Compound  System  Method  Remark  XPS chemical shift ΔE<sub>b</sub> of the O 1s level relative to its mean in the defect-free film [eV]
a-InGaZnO<sub>4</sub> obtained at a quenching rate of 3 K ps⁻¹  O atom (of a hydroxyl; neighbours Ga at 1.84 Å (which has 4 O), Ga at 1.99 Å (3 O); H at 1.017 Å; 1.02 Å from the defect) at interstitial H (charge -1; as a hydroxyl; nearest metals Ga at 2.4 Å, Ga at 2.4 Å, Zn at 2.5 Å, In at 3.1 Å and In at 3.2 Å)  r2SCAN ΔSCF  a learned potential made the glass; metals trap two of the electrons, and in HSE06 such forms are almost never as stable as charge +1; includes a lasting rearrangement of the glass; without the cell's charged background, about 0.2 eV higher per unit of positive charge  0.96